First-principles data

U3Rh2CuZn3H2 (space group P-62m) was studied in r2SCAN, where its volume equals 16.3 Å³/atom. Li₄NbSe₂Cl₃ (space group R3m, #160) was studied in vdW-DF-cx, where its magnetic moment per atom equals 0.00 μB per atom. fct FePt was studied in PBE, where its calculated density equals 14.86 g cm⁻³, its decomposition energy ΔEd (compound minus competing phases) equals -51 meV atom⁻¹, its cohesive energy equals 5.46 eV/atom and its electronic density of states at the Fermi level N(EF) equals 0.66 per eV per atom. As measured, FePt (tetraferroplatinum, P4/mmm) has a density of 15.07 g/cm³. Sc₅Mn₃Fe₂Ni₂₀ (space group C2, #5) was studied in r2SCAN, where its largest atom-resolved magnetic moment equals 4.02 μB, its Js equals 0.80 T, its absolute spin polarisation at the Fermi level equals 73 % and its energy change from FM to the most stable non-FM ordering equals 70 meV per magnetic atom. LaCoBeSi2 (space group I-4m2) was studied in r2SCAN, where its magnetic moment per atom equals 0.00 μB per atom. PaCo₂Ge₂ (space group I4/mmm, #139) was studied in r2SCAN, where its E_f equals -0.48 eV/atom. Within r²SCAN+U, Mg₂NiFeO₄ (space group Imma, #74) is found to have a magnetic moment per atom of 0.75 μB per atom. Cu3Mg5O8 (space group Pccm) was studied in r2SCAN, where its E_f equals -2.10 eV/atom. Within r²SCAN+D4, (PBrCl3)(I3) (space group P21/m) is found to have a calculated density of 3.27 g cm⁻³ and a decomposition energy ΔEd (compound minus competing phases) of 38 meV atom⁻¹. Within PBE, zircon-type ScAsO4 (space group I41/amd) is found to have a B0 of 140 GPa. Within r2SCAN, Sc₆UO₁₂ (space group R-3, #148) is found to have a magnetic moment per atom of 0.00 μB per atom. Mn3SiO8 (space group Cmmm) was studied in r2SCAN, where its G equals 146 GPa and its Young's modulus equals 371 GPa.